{"compound": "AlScYN3", "space_group": "C2/c, #15", "method": "revPBE", "hole mass (harmonic mean over directions) [m_e]": 0.402}
{"compound": "InTe", "space_group": "R3m, #160", "system": "2D form, 3 layers thick", "method": "r²SCAN+D3(BJ)", "hole mass (harmonic mean over directions) [m_e]": 0.915}
{"compound": "SnZrSiGeO8", "space_group": "Pmmm, #47", "method": "GGA-PBE", "hole mass (harmonic mean over directions) [m_e]": 2.194}
{"compound": "GaInSSe", "space_group": "P63mc, #186", "method": "r²SCAN+D3(BJ)", "hole mass (harmonic mean over directions) [m_e]": 0.301}
{"compound": "CdCl2", "space_group": "R-3m", "system": "sheet, 4 layers", "method": "vdW-DF-cx", "remark": "doubtful", "hole mass (harmonic mean over directions) [m_e]": 4.472}
{"compound": "Al2InP2As", "space_group": "Imm2, #44", "method": "GGA-PBEsol", "remark": "doubtful", "hole mass (harmonic mean over directions) [m_e]": 0.526}
{"compound": "ZnPS3", "space_group": "C2/m", "system": "sheet, 2 layers", "method": "BLYP+D3", "hole mass (harmonic mean over directions) [m_e]": 0.473}
{"compound": "ZrHfCa2Te6", "space_group": "P21/c, #14", "method": "GGA-PBE", "remark": "doubtful: the gap is so narrow that the bands may be inverted", "hole mass (harmonic mean over directions) [m_e]": 0.128}